{"compound": "La2Mn3Pd9P4Te3", "space_group": "P-6", "method": "GGA-PBEsol", "magnetization M [μB per atom]": 0.0}
{"compound": "Al5BiP4", "space_group": "Pm", "method": "r2SCAN+rVV10", "magnetization M [μB per atom]": 0.0}
{"compound": "Li2RuVO6", "space_group": "Pc", "method": "r²SCAN", "magnetization M [μB per atom]": 0.0}
{"compound": "K3Na(SeS)(CO3)", "space_group": "P1", "method": "r²SCAN", "magnetization M [μB per atom]": 0.0}
{"compound": "Nb2Te5", "space_group": "P2/m", "method": "r2SCAN+rVV10", "magnetization M [μB per atom]": 0.0}
{"compound": "CuNb2O6", "space_group": "I41/amd", "method": "r²SCAN", "magnetization M [μB per atom]": 0.0}
{"compound": "Pd9Te", "space_group": "Cmmm", "method": "r²SCAN", "remark": "the magnetic order is undecided", "magnetization M [μB per atom]": 0.0}
{"compound": "Cu5In3", "space_group": "Pmm2", "method": "r²SCAN", "magnetization M [μB per atom]": 0.0}
{"compound": "Sn(PO4)Cl", "space_group": "C2/c", "method": "r²SCAN", "magnetization M [μB per atom]": 0.0}
{"compound": "AgVNO5", "space_group": "P21/m", "method": "r2SCAN+U+rVV10", "magnetization M [μB per atom]": 0.0}
{"compound": "GeMoO4", "space_group": "P-421m", "method": "r²SCAN", "magnetization M [μB per atom]": 0.0}
{"compound": "Na4AlNH4", "space_group": "P4/mmm", "method": "r2SCAN+rVV10", "magnetization M [μB per atom]": 0.0}
{"compound": "LiTiO2", "space_group": "Imma", "method": "r²SCAN", "magnetization M [μB per atom]": 0.0}
{"compound": "Cr2GeTe3", "space_group": "P-3", "method": "r2SCAN+rVV10", "remark": "the magnetic order is undecided", "magnetization M [μB per atom]": 1.1}
{"compound": "PaMnAl", "space_group": "Imma", "method": "r²SCAN", "magnetization M [μB per atom]": 0.6}
{"compound": "TlMg2OsO6", "space_group": "P-1", "method": "HSE", "magnetization M [μB per atom]": 0.0}
{"compound": "Sc(AsF6)F2", "space_group": "C2/c", "method": "r2SCAN+rVV10", "magnetization M [μB per atom]": 0.0}
{"compound": "Ti5Te6", "space_group": "C2/c", "method": "r2SCAN+rVV10", "remark": "the magnetic order is undecided", "magnetization M [μB per atom]": 0.0}
{"compound": "W3Se2S12", "space_group": "P1", "method": "r2SCAN+D4", "magnetization M [μB per atom]": 0.0}
{"compound": "MgAl3GeN5", "space_group": "Pc", "method": "r²SCAN", "magnetization M [μB per atom]": 0.0}
{"compound": "ferroelectric Sn2P2S6", "method": "r²SCAN", "magnetization M [μB per atom]": 0.0}
{"compound": "ZnGaSi2P4", "space_group": "R-3m", "method": "r2SCAN+rVV10", "magnetization M [μB per atom]": 0.0}
{"compound": "HgBrF2", "space_group": "P-3m1", "method": "r²SCAN", "magnetization M [μB per atom]": 0.0}
{"compound": "InGeO", "space_group": "P21/m", "method": "r²SCAN", "magnetization M [μB per atom]": 0.0}
{"compound": "C6H4N6Se2", "space_group": "P-1", "method": "r2SCAN+D4", "magnetization M [μB per atom]": 0.0}
{"compound": "Tc4Os3Al", "space_group": "C2/m", "method": "r²SCAN", "magnetization M [μB per atom]": 0.0}
{"compound": "Mn3TeS2", "space_group": "Ibam", "method": "r²SCAN", "magnetization M [μB per atom]": 0.0}
{"compound": "K2BaTiS5", "space_group": "P21", "method": "rev-vdW-DF2", "magnetization M [μB per atom]": 0.0}
{"compound": "Cu2O(SeO3)", "space_group": "P213", "method": "r2SCAN+rVV10", "magnetization M [μB per atom]": 0.1, "experiment": "saturation moment per atom = 0.151 μB (single crystal, 5 K, magnetometry)"}
{"compound": "Co2PdPtGe2", "space_group": "Amm2", "method": "GGA-PBEsol", "magnetization M [μB per atom]": 0.0}
{"compound": "FeNi2Cu", "space_group": "P4/mmm", "method": "r²SCAN", "magnetization M [μB per atom]": 1.1}
{"compound": "SnW2Se6", "space_group": "P-1", "method": "r2SCAN+rVV10", "magnetization M [μB per atom]": 0.0}